When the dissociation of adsorbed Al(CH3CH(CH2)CH3)(Cp) into adsorbed Al(Cp) and CH3CH(CH2)CH3 fragments on the Al/Ir-terminated IrAl(110) surface is calculated with harmonic transition-state theory on RPBE//rev-vdW-DF2 (remark: no saddle, as the path falls straight to the products), the log₁₀ of the forward rate constant kf (s⁻¹) at 200 °C is 2.1, the log₁₀ of the forward rate constant kf (s⁻¹) at 300 °C is 4.2, the log₁₀ of the forward rate constant kf (s⁻¹) at 400 °C is 5.6 and the log10 of the reverse rate constant in s⁻¹ at 300 °C, per site at unit coverages is 1.8.